Simulation summary

With BEEF-vdW, on RPBE's structures, we obtain for orthorhombic tungsten hemicarbide(111) surface an energy of adsorption E_ad of hydrogen at the BEEF-vdW level of -0.85 eV.
With BEEF-vdW, on RPBE's structures, we obtain for HfIrCu(130) surface (space group Cmcm, No. 63) an energy of adsorption E_ad of hydrogen at the BEEF-vdW level of -0.48 eV.